r2SCAN run on Ba3Pd4In2 in C2/m finished: unscreened Drude plasma energy = 2.89 eV, smallest principal Drude plasma energy ħω_p = 2.17 eV, position of the lowest plasmon resonance = 9.39 eV, quasi-static Q_LSPR (−ε_1/ε_2) at 633 nm = 0.17, percentage of solar radiation absorbed by an opaque slab = 45 %, daylight transmittance of a 10 nm film = 36 %
r2SCAN run on C2 Ga1 In1 Ti4 in P-6m2 finished: unscreened Drude plasma energy = 3.71 eV, smallest principal Drude plasma energy ħω_p = 1.69 eV, position of the lowest plasmon resonance = 15.69 eV, percentage of solar radiation absorbed by an opaque slab = 48 %, daylight transmittance of a 10 nm film = 22 %, hyperbolic window width = 0.00 eV